We ran HSE on the (110) surface of HgCd2SeS2 (Cmc21) (ending in HgCdSeS over Cd2S2, from the bulk band edges) and found that its ionization potential (IP) is 6.29 eV.
We ran r2SCAN+rVV10 with HSE06 band edges on the V$_{Hg}$ defect in In$_4$HgP$_4$S (#160) (under the most favorable growth conditions for the defect) and found that its formation energy at the VBM for charge state +2 is 1.71 eV, its formation energy at the VBM for charge state +1 is 2.63 eV, its formation energy at the VBM for charge state 0 is 2.72 eV, its formation energy at the VBM for charge state -1 is 2.73 eV and its formation energy at the VBM for charge state -2 is 3.27 eV.
When a single aluminum impurity atom in LaAsS (#62) is calculated with r²SCAN (remark: it replaces La), the enthalpy of solution at saturation is 1.80 eV and the volume change ΔV is -6.2 Å³ per solute atom.
We ran r²SCAN on Ti$_2$CuLa$_5$O$_7$S$_5$(101) surface (#62) (Cu termination above O) and found that its calculated surface gap is 0.12 eV.